Calculations on MoNbGe2 in P-6m2 (at 5 GPa) with LDA yield a calculated band gap Eg of 0.0 eV.
Calculations on Ni3PtBa2 in R-3m, no. 166 with SG4 yield a calculated band gap Eg of 0.0 eV.
With HSE06, we obtain for Mg3Rh2 in P-3m1, no. 164 a calculated band gap Eg of 0.0 eV.
Calculations on LiAlSiGeO6 in P2 (+1% biaxial strain in the (010) plane, other dimensions held) with TASK yield a calculated band gap Eg of 6.8 eV.
With r2SCAN, we obtain for Y6P3As2Bi in C2/m, no. 12 (lattice fixed to that of La6P3As2Bi) a calculated band gap Eg of 0.0 eV.
With HSE06, we obtain for Al4InBP6 in Cm, no. 8 a calculated band gap Eg of 1.6 eV.
Calculations on Mo8V in I4/mmm, no. 139 (+2.4% (001) biaxial strain, out-of-plane dimension fixed) with r2SCAN yield a calculated band gap Eg of 0.0 eV.
Calculations on PtLa2 in R-3m, no. 166 with PBEsol+SOC yield a calculated band gap Eg of 0.0 eV.